DFT results

r2SCAN, quasi-harmonic to first order gives orthorhombic VMgO$_3$ (space group Cmcm, no. 63) a coefficient of linear thermal expansion parallel to c at 300 K from DFT with the r2SCAN functional of 3.2 10⁻⁶/K. r2SCAN, quasi-harmonic to first order predicts that hexagonal AlNb$_3$C$_2$ (space group P6$_3$/mmc, no. 194) has a coefficient of linear thermal expansion parallel to c at 300 K from DFT with the r2SCAN functional of 4.8 10⁻⁶/K.